Calculated properties

Crystal; Symmetry; Functional; Remark; Lowest optical phonon at the zone centre (negative if imaginary) [cm⁻¹]
La3MnGa3Ge2; P-62m; GGA-PBEsol; not the ground state; 78.55
Br5Ca4P; C2/m; GGA-PBEsol; -; 41.97
C4MoTi2Zr; R3m; GGA-PBEsol; -; 120.7
InZnZr2; Pmmm; PET-OMAD-S (machine-learned potential); -; 106.4
BaCaLa; P4/nmm; GGA-PBEsol; -; 28.70
Au4RhY5; P4/mmm; PET-OMAD-S (machine-learned potential); -; 31.22
NiRh2Zn3; P-3m1; GGA-PBEsol; -; 67.68
MoPtTi3; Cmcm; GGA-PBEsol; -; 103.5
Zr4NiS8; C2/m; r²SCAN; -; 28.92
Rb2S4ScY; P-3m1; PET-OMat-S (machine-learned potential); -; 49.13
MoNbV2; P4/mmm; GGA-PBEsol; -; 121.9
HfTa2Ge2; P4/mbm; MACE-MPA-0 (machine-learned potential); -; 68.65
As2BaMnO8; C2/m; GGA-PBEsol; not the ground state; 55.71
Al3Cu2Ni2; R3m; GGA-PBEsol; -; 66.70
As2HfTi2Zr; I4mm; PET-OMAD-S (machine-learned potential); -; 92.71
H2INa; P2_1/m; PET-MAD-S 1.6+D3(BJ) (machine-learned potential); doubtful; 37.78
Rh2W; I4_1/amd; GGA-PBEsol; -; 90.12
Co3Al4; R-3m; PET-OMat-S (machine-learned potential); -; 147.1
InIr8; I4/mmm; MACE-MPA-0 (machine-learned potential); -; 93.43
NiPt2Ru3; Cm; r²SCAN; -; 97.58
RhCu; I41/amd; GGA-PBEsol; -; 163.9
Al2Cu4Ni; Cm; SevenNet-0 (machine-learned potential); -; 96.64
AsRuSb; P2_1/c; MACE-MPA-0 (machine-learned potential); -; 72.45
CaSr4Zn; P4/mmm; PET-MAD-S 1.6 (machine-learned potential); -; 38.72
Al3Cu4; R3m; GGA-PBEsol; -; 66.14
ordered In0.5Ga0.5S; P2_1/m; GGA-PBEsol; -; 36.20
AlIn2N4Sc; R3m; MACE-MPA-0 (machine-learned potential); -; 90.24
InPt8; I4/mmm; GGA-PBEsol; -; 95.62
Ca2Cl2S; R-3m; rev-vdW-DF2; -; 90.92
InTe4Y5; I4/m; GGA-PBEsol; -; 49.49
Ag4Al; I4/m; GGA-PBEsol; -; 81.23
GaNTi6; R-3; PET-MAD-S 1.6 (machine-learned potential); -; 90.88